Compound & Space group & Functional & Direction-averaged hole mass m$_{h}$ (harmonic mean) [m₀] \\
\hline
Pb$_{3}$Zn$_{2}$S$_{3}$Se$_{2}$ & Cm & r2SCAN & 0.756 \\